* oxygen chemisorbed on a one-atom-thick technetium overlayer on the (0001) face of rhenium at +8 percent strain: the mean of r²SCAN and BEEF-vdW adsorption energy E_ads of the O added between 1/2 and 1 ML -3.06 eV, energy of interchanging the first and second layers of the O-covered surface 0.27 eV per atom
* O2 on a one-atom-thick Ru overlayer on Re(0001) in the presence of 1/4 ML of O adatoms: the mean of r²SCAN and BEEF-vdW O2 dissociation barrier 0.00 eV, dissociative chemisorption energy ΔE_diss of O2 -4.15 eV, surface work function (WF) before interaction with the incident O2 5.02 eV
* B substituting for Ge in plane 4 (site 3, 2 Ge and 2 Si neighbors) at the a-Ti0.50(Si,Ge)0.50/Si0.5Ge0.5 interface, sample 1: HSE06+SOC ΔE_seg (bulk reference) -0.4 eV, ΔSBH for electrons 0.950 eV
* Si migration along O-Si⁴⁺-O at the Si(111)/SiO2 interface (model A, around site 12, Si-O-Si angles 133° and 130°): HSE06 (VASP, on relaxed structures, arrangements: 3, test path: True) activation barrier Ea for the diffusion jump 0.0200 eV
* S hopping along Si¹⁺-O-Si⁴⁺ at a Si(110)/SiO2 interface, model C (across 10: Si-O-Si 135°): PET-MAD (a learned potential) E_form vs. the atom in crystalline Si 1.55 eV
* selenium incorporated interstitially in an amorphous Hf0.50Si0.50 film contacting Si (site 3 of sample 4, with 2 hafnium and 5 silicon neighbors): r2SCAN added volume ΔV from the dopant 13.5 Å³, residual energy E_res after removing the dopant 0.00051 eV, magnitude of the volume change remaining once the dopant is removed 0.33 Å³
* Se hopping along Sn(for Si¹⁺)-Se(for O)-Ge(for Si⁴⁺) at a Si(111)/SiO2 interface, model C (across 20: Si-O-Si 135°): HSE06 activation barrier Ea for the diffusion jump 0.48 eV
* chemisorbed oxygen on Ni(111) dosed at 350 K with 3 L of O2: PET-MAD (a learned potential) adsorption energy of the last-adsorbed oxygen atoms -2.45 eV, average adsorption energy E_ads per oxygen adatom -3.15 eV